Calculated properties

Q: What does hybrid DFT (HSE06) give for Hf₂ZrNi₄Si₄ (Immm, orthorhombic)?
A: The energy of formation is -0.93 eV per atom.

Task: estimate the r2SCAN+D3(BJ) result for B₂TeSeS₂ (P1̄, triclinic).
Answer: energy of formation -0.22 eV per atom

Task: estimate the DFT (r2SCAN) result for Sc₄BiS₃ (Pmmm, orthorhombic).
Answer: energy of formation -1.68 eV per atom

Task: estimate the DFT (LDA) result for RbNa2As (Pmmn) (remark: doubtful: it includes the strain energy of another functional's geometry).
Answer: energy of formation -0.39 eV per atom

Task: estimate the MACE-MPA-0 (machine-learned potential) result for Hf₂SiGeO₈ (I4̄m2, tetragonal).
Answer: energy of formation -3.06 eV per atom

Q: What does revTPSS give for ordered Ta₀.₂₅Nb₀.₇₅Ru₃ (Im3̄m, cubic) (remark: doubtful: it includes the strain energy of another functional's geometry)?
A: The energy of formation is -0.11 eV per atom.

Q: What does DFT (r2SCAN) give for Co₂NiAu₆Ga₆ (R3, rhombohedral)?
A: The energy of formation is -0.05 eV per atom.

Task: estimate the DFT (PBEsol) result for AgCu₅ (Amm2, orthorhombic).
Answer: energy of formation 0.08 eV per atom

Task: estimate the DFT (PBEsol) result for Ca₃MgAg₂Tl₆Al₃ (F222, orthorhombic).
Answer: energy of formation -0.12 eV per atom

Q: What does DFT (r2SCAN) give for Ba₃FeRuZnO₉ (P3m1, trigonal) (remark: not the ground state)?
A: The energy of formation is -2.14 eV per atom.

Task: estimate the DFT (r2SCAN) result for Hf₆InN (R3̄, rhombohedral).
Answer: energy of formation -0.55 eV per atom

Q: What does PET-MAD-S 1.6 (machine-learned potential) give for Cd₂HgSSe₂ (Cmc2₁, orthorhombic)?
A: The energy of formation is -0.60 eV per atom.